* beryllium silicon nitride (P-6m2): LDA (remark: doubtful) frequency of the lowest Γ-point optical mode (negative values denote imaginary frequencies) -477.1 cm⁻¹
* macedonite (lead titanate), (100) plane strained biaxially by +2.4%: PBEsol frequency of the lowest Γ-point optical mode (negative values denote imaginary frequencies) 83.20 cm⁻¹, average ε∞ 6.917, static refractive index n(0) averaged over directions 2.630; vs expt.: unstrained PbTiO3 (P4mm): electronic permittivity = 6.25, refractive index = 2.6977 (at 589 nm)
* wurtzite boron phosphide (P6_3mc), +1% biaxial (0001) strain at constant perpendicular cell length: r²SCAN frequency of the lowest Γ-point optical mode (negative values denote imaginary frequencies) 223.4 cm⁻¹
* cubic LaAlO3 (Pm-3m), +2% biaxial strain in the (001) plane: revPBE+D3(BJ) frequency of the lowest Γ-point optical mode (negative values denote imaginary frequencies) 152.1 cm⁻¹
* Fe6ZnGe (P2/m): MACE-MPA-0 (machine-learned potential) frequency of the lowest Γ-point optical mode (negative values denote imaginary frequencies) -32.51 cm⁻¹
* W2IrCo5 (Amm2): MACE-MPA-0 (machine-learned potential) frequency of the lowest Γ-point optical mode (negative values denote imaginary frequencies) 104.2 cm⁻¹
* ordered Ge0.75Si0.25 (P3m1), (0001) plane strained biaxially by +2.4%: Tersoff (force field) frequency of the lowest Γ-point optical mode (negative values denote imaginary frequencies) 76.47 cm⁻¹
* Zn2PBr (R3m), cell parameters taken from Zn2AsBr: PBE+D3(BJ) frequency of the lowest Γ-point optical mode (negative values denote imaginary frequencies) 47.55 cm⁻¹
* ScInO3 (R32): PBE frequency of the lowest Γ-point optical mode (negative values denote imaginary frequencies) 147.4 cm⁻¹
* ordered Sn0.5Ge0.5O2, 2D slab, uniaxial strain of +1.6% parallel to the shortest primitive vector: PET-MAD-S 1.6 (machine-learned potential) frequency of the lowest Γ-point optical mode (negative values denote imaginary frequencies) 126.1 cm⁻¹
* ZrCoBi (F-43m): PBE frequency of the lowest Γ-point optical mode (negative values denote imaginary frequencies) 171.1 cm⁻¹
* TaRuN (P4/nmm): PBEsol frequency of the lowest Γ-point optical mode (negative values denote imaginary frequencies) 69.87 cm⁻¹
* PZT 50/50 (P4/mmm): SevenNet-l3i5 (machine-learned potential) frequency of the lowest Γ-point optical mode (negative values denote imaginary frequencies) -291.6 cm⁻¹
* ordered Cd0.75Zn0.25Se (P-43m): PBE frequency of the lowest Γ-point optical mode (negative values denote imaginary frequencies) 42.39 cm⁻¹
* Ag3Cu3N2 (P-4m2): PET-OMat-S (machine-learned potential) frequency of the lowest Γ-point optical mode (negative values denote imaginary frequencies) 23.42 cm⁻¹
* CdI2-type hafnium diselenide, -1% strain applied along the [11-20] axis: LDA frequency of the lowest Γ-point optical mode (negative values denote imaginary frequencies) 97.70 cm⁻¹